First-principles data

At the r²SCAN + one-dimensional multiphonon theory with HSE06 coupling level, Ta$_{\mathrm{i}}$ in hexagonal GaN (spin magnetic moments of 1 and 0 μB in charge states +4 and +3, respectively, metastable in charge state +3) (remark: the same atoms are lower as another defect; other routes probably dominate; such values missed their lab check badly, and real capture can be far faster) shows a direct multiphonon capture cross-section at 300 K (electron capture at charge +4) of 3.6e-16 cm². According to HSE06 on r²SCAN geometries, an O atom (bonded to 1 In and 2 Ga at 1.84 to 2.13 Å) in amorphous ternary oxide containing indium and gallium in a mole ratio of 2 to 1 (pristine structure from quench run 5) (remark: such values missed their lab check; a learned potential made the glass) has a quadrupole coupling C_Q of ¹⁷O of 6.06 MHz.